Crystal  Space group  Method  Cell volume per atom [A^3/atom]
orthorhombic TiSc<sub>2</sub>N<sub>3</sub>  Immm  hybrid DFT (HSE06)  10.5